Calculated properties

We ran DFT-HSE06 on Ga_B in Ta3B2 (space group P4/mbm, tetragonal) (12.5% Ga) (remark: doubtful: the average over energy may be far from the value at the Fermi level itself, and can even change the other way) and found that its density of states within about 0.4 eV of the Fermi level is 0.231 states/eV per atom.

We ran DD-RSH-CAM on Tl_Al in MgTiIrAl (space group F-43m, cubic) (6.25% Tl) and found that its computed widest gap near the Fermi level is 1.334 eV and its computed gap between filled and empty levels is 1.334 eV.